Calculated properties

orthorhombic Pd₃Au₃Sn₂ (Amm2, orthorhombic) by GGA-PBEsol → E_form -0.3 eV/atom